Computed values

* gas-phase reaction Si(nPr)Cl3 + NH3 → Si(nPr)Cl2(NH2) + HCl: ωB97M(2)//PBE0-D3(BJ) (remark: not checked against measurements; the barrier from the reactants' complex may be much higher) enthalpy of activation, ΔH‡, at T = 298 K for a single step, with separated reactants as the zero of enthalpy 55.5 kJ mol⁻¹
* gas-phase reaction MoH2Cp2 + Si(O)(OSiH3)2 → MoH(OSiH(OSiH3)2)Cp2, second reactant: a molecular model of a silanone, which is an Si=O; surface modeled: silica: PBE0-D3(BJ)//ωB97X-D3(BJ) (remark: not checked against measurements) activation enthalpy at 298 K relative to the separated reactants on the singlet surface -36.4 kJ mol⁻¹
* gas-phase reaction Hf(OiPr)4 + NH3 → Hf(NH2)(OiPr)3 + iPrOH: r²SCAN-D4//PBE0-D3(BJ) (remark: not checked against measurements; the saddle lies below the separated products; the barrier from the reactants' complex may be much higher) enthalpy of activation, ΔH‡, at T = 298 K for a single step, with separated reactants as the zero of enthalpy 30.9 kJ mol⁻¹
* the gas-phase reaction PH2(OiPr) → PH3 + Me2CO: r²SCAN-D4//PBE0-D3(BJ) (remark: not checked against measurements) single-step enthalpy barrier at 298 K 285.6 kJ mol⁻¹
* gas-phase reaction SiMe2(OMe)2 + H2O → SiMe(OH)(OMe)2 + CH4: PBE0-D3(BJ) (remark: not checked against measurements; the barrier from the reactants' complex may be much higher) enthalpy of activation, ΔH‡, at T = 298 K for a single step, with separated reactants as the zero of enthalpy 163.3 kJ mol⁻¹, entropy of the transition state relative to the separated reactants at 298 K and 1 bar, single step -171 J/(mol K)
* gas-phase reaction MoF6 + H2 → MoHF5 + HF: PBE0-D3(BJ) (remark: not checked against measurements) enthalpy of activation, ΔH‡, at T = 298 K for a single step, with separated reactants as the zero of enthalpy 157.9 kJ mol⁻¹, entropy of the transition state relative to the separated reactants at 298 K and 1 bar, single step -103 J/(mol K)
* the gas-phase reaction Sc(iBu)3 → ScH(iBu)2 + Me2C=CH2: CCSD(T)//PBE0-D3(BJ) (remark: not checked against measurements; the saddle lies below the separated products) single-step enthalpy barrier at 298 K 69.6 kJ mol⁻¹
* gas-phase reaction MoOCl4 + H2 → Mo(O)HCl3 + HCl: CCSD(T)//PBE0-D3(BJ) (remark: not checked against measurements) enthalpy of activation, ΔH‡, at T = 298 K for a single step, with separated reactants as the zero of enthalpy 132.4 kJ mol⁻¹
* gas-phase reaction Al(CH3CH(CH2)CH3)2Br → Al(CH3CH(CH2)CH3)(CH3)Br + CH3CHCH2: PBE0-D3(BJ) (remark: the same calculation in ωB97M-V missed its lab check on main-group barriers) single-step activation enthalpy at 298 K 142.9 kJ mol⁻¹, ΔS‡ at 298 K and 1 bar for one step -12 J/(mol K)
* gas-phase reaction Y(NEtMe)3 → YH(NEtMe)2 + MeN=CHMe: r²SCAN-D4//PBE0-D3(BJ) (remark: not checked against measurements; the saddle lies below the separated products) single-step enthalpy barrier at 298 K 80.6 kJ mol⁻¹
* the gas-phase oxidative addition PtCl2(CO) + CH4 → PtH(CH3)Cl2(CO): ωB97M-V//ωB97X-D3(BJ) (remark: this method missed its lab check on activation energies) activation enthalpy at 298 K relative to the separated reactants on the singlet surface 41.5 kJ mol⁻¹
* gas-phase reaction PH2(iPr) → PH3 + propene: CCSD(T)//PBE0-D3(BJ) (remark: not checked against measurements) single-step enthalpy barrier at 298 K 280.1 kJ mol⁻¹
* gas-phase reaction Al(C2H5)I2 → AlHI2 + C2H4: r²SCAN+rVV10//PBE0-D3(BJ) (remark: the same calculation in ωB97M-V missed its lab check on main-group barriers; the saddle lies below the separated products) single-step activation enthalpy at 298 K 130.2 kJ mol⁻¹
* gas-phase reaction As(NHMe)3 → AsH(NHMe)2 + HN=CH2: CCSD(T)//PBE0-D3(BJ) (remark: not checked against measurements) single-step enthalpy barrier at 298 K 221.6 kJ mol⁻¹
* the gas-phase reaction In(OEt)3 → InH(OEt)2 + MeCHO: r²SCAN-D4//PBE0-D3(BJ) (remark: not checked against measurements) single-step enthalpy barrier at 298 K 112.2 kJ mol⁻¹
* the gas-phase abstraction SiH(CH3)3 + H → SiH(CH2)(CH3)2 + H2: ωB97M-V//ωB97X-D3(BJ) (remark: this method missed its lab check on activation energies) 298 K activation enthalpy for the doublet channel measured from the separated-reactant asymptote 36.8 kJ mol⁻¹